Simulation summary

third intermediate in the aqueous cleavage of the Si-O bond of SiF3-OSi(CH3)3 (a cluster model of a silylated oxide or low-k film) by HF with H3O⁺, 3 further explicit waters, etchant at 1 mol/L, its parts already together, associative path; at this point: adduct
functional: B3LYP-D4/C-PCM
Si-O distance (bond to the leaving group): 1.841 Å

P4mm KNbO3(001) ferroelectric capacitor with SrO-terminated SrVO3(001) top and bottom electrodes in short circuit, 17 cation planes thick, ending in NbO2, cubic perovskite SrVO3 strained to fit the film, abrupt single-domain model, planes counted from the interface that the polarization points away from
functional: r2SCAN+rVV10
remark: not checked against measurements
out-of-plane polar cation-anion offset in cation plane 7: 0.13 Å
out-of-plane polar cation-anion offset in cation plane 8: 0.08 Å
out-of-plane polar cation-anion offset in cation plane 9: 0.12 Å
out-of-plane polar cation-anion offset in cation plane 10: 0.07 Å
out-of-plane polar cation-anion offset in cation plane 11: 0.09 Å
out-of-plane polar cation-anion offset in cation plane 12: 0.05 Å